Crystal  Space group  System  Theory  Remark  Result
fluorinated (-111) facet of m-HfO2 carrying 18.3 F per square nanometre  -  reaction HfI* + 3 F* → Hf vacancy + HfF3I(g) at a top Hf atom (originally bonded to already come out onto the surface, 6.3 Å from its site, and has 6 F), after surface restructuring, in a cell of 1.31 nm²  rev-vdW-DF2//r²SCAN+rVV10  not checked against measurements; the surface has many rebuilt forms, and lower ones may exist; the surface is metastable, as it has a lower form  energy to desorb the etch product 2.13 eV
amorphous In-Ga mixed oxide with a molar In-to-Ga ratio of 1:2  -  O atom (bonded to 1 In and 2 Ga at 1.87 to 2.16 Å), defect-free, melt-quenched sample 1  r²SCAN with semicore states  such values missed their lab check; a learned potential made the glass  electric quadrupole coupling constant C_Q of the O-17 nucleus 2.90 MHz
CrB-type YGe  Cmcm  cell edges c, a, b in order of increasing length  RPBE + Boltzmann transport with electron-phonon scattering  the same calculation in r2SCAN missed its lab check  phonon-limited electrical resistivity along a at 295 K 93.7 μΩ cm; phonon-limited electrical resistivity along b at 295 K 43.9 μΩ cm; phonon-limited electrical resistivity along c at 295 K 14.7 μΩ cm; resistivity due to phonon scattering at T = 295 K (1/σ_avg, with σ averaged over directions) 29.6 μΩ cm; electron mean free path λ at 295 K, from the ρλ product and the phonon-limited resistivity 6.82 nm
InAs (F-43m) with a substitutional germanium concentration of 1.1×10²¹ cm⁻³ (6.25% of the arsenic sublattice)  -  ordered neutral dopants, r2SCAN+rVV10 lattice parameters of the pristine host, spin-orbit coupling neglected  LAK on r²SCAN geometries  the same calculation in HSE06 missed its lab check  absorption-edge blueshift of the pristine host in the rigid-band approximation (RBA) at equivalent hole doping 0.534 eV; rigid-band optical mass of the undoped host at the same hole density 0.516 m0; unscreened ħω_p (undoped host, rigid bands, same hole concentration) 1.72 eV
NH2- and H-passivated Si(100)-(2×1) with one of each on every dimer and the NH2 groups lined up on a single side of the row  -  reaction NH2* + BuSH → SBu* + NH3 (BuSH = butanethiol), cell footprint 1.18 nm², gas pressure set to 10 Pa  transition-state theory on HSE06-D3(BJ)//r²SCAN+rVV10  r2SCAN+rVV10 missed its lab check on sticking probabilities  log₁₀ of the net reaction rate per surface site (s⁻¹) at 150 °C, side reactions ignored -2.1; log₁₀ of the net reaction rate per surface site (s⁻¹) at 250 °C, side reactions ignored -2.2; log₁₀ of the net reaction rate per surface site (s⁻¹) at 350 °C, side reactions ignored -2.2; log₁₀ of the net reaction rate per surface site (s⁻¹) at 450 °C, side reactions ignored -2.2
gas-phase reaction HfCl4 + Si(NH2)(OSiH3)3 → Hf(NH2)Cl3 + SiCl(OSiH3)3  -  second reactant: a molecular model of an amino group on oxide; surface modeled: silicon oxynitride  r²SCAN-D4//ωB97X-D3(BJ)  not checked against measurements; the saddle lies below the separated products; another of the model's groups binds in the highest saddle, which may lie too low  enthalpic barrier at 298 K from infinitely separated reactants along the singlet reaction path 7.1 kJ/mol
amorphous InGaZnO4 (cooled at 270 K/ps)  -  O atom (neighbours Ga at 1.83 Å (which has 4 O), Zn at 1.96 Å (4 O), In at 2.13 Å (6 O)), defect-free, quenched sample 1  DFT (r2SCAN)  not checked against measurements; a learned potential made the glass  initial-state ΔBE(O 1s) vs. the O mean in the defect-free film -0.09 eV
free pair of neutral helium and zinc atoms  -  lowest electronic state found, interaction energy divided by the bare nuclear Coulomb repulsion  scalar-relativistic r²SCAN  not checked against measurements  φ(r = 2 Å) 0.00145; φ(r = 2.2 Å) 0.000969; φ(r = 2.4 Å) 0.000641; φ(r = 2.6 Å) 0.000420; φ(r = 2.8 Å) 0.000274; φ(r = 3 Å) 0.000179
NH2 adsorbed on Mo(110) with a precoverage of 2.7 N(CH3)2 nm⁻²  -  lateral cell area: 1.12 nm²  rev-vdW-DF2  -  adsorbate net charge from Bader charge analysis -0.54 e; ΔWF on adsorption -0.19 eV; largest harmonic frequency of the adsorbed species 3394 cm^-1
gas-phase reaction e + HfCl3Br → HfCl3 + Br⁺ + 2e  -  -  r²SCAN-D4//ωB97X-D3(BJ)  not checked against measurements  0 K thermochemical threshold energy 16.39 eV
substitutional Zr on the Hf site at the 90° head-to-tail (011) domain wall of orthorhombic Pca2_1 HfO2  -  b/c-exchange twin generated by (a,c,b), defect carrying charge 0 at (0, 0, 0) in the high-symmetry nonpolar cell, 1 per 74 Å² of twin wall, each O ion keeps its cation tetrahedron as the wall shifts  r²SCAN+rVV10  not checked against measurements  activation energy for the domain wall to step through the defect (easier direction) 0.060 eV; barrier to the wall stepping through the defect in the less favorable direction 0.075 eV; overall activation energy for the domain wall to cross the defect, easier direction 0.079 eV; highest overall energy barrier for domain-wall motion past the defect in the harder direction 0.081 eV; domain-wall propagation barrier in the absence of the defect, at equal wall area 0.069 eV
S substituting for Co at the coincidence interface of Si-terminated CoSi2(111) with Si-terminated 3C-SiC(111)  -  one impurity atom per 1.10 nm², near-coincidence match of 9:13 surface cells, in-plane rotation 13.9°, misfit accommodated by straining SiC 1.5% and 1.5%  DFT (PBEsol)  not checked against measurements; an idealized interface, with no sites tried inside the SiC  ΔE_seg for the lowest-energy segregation site, bulk CoSi2 substitutional reference (negative = attractive) -0.53 eV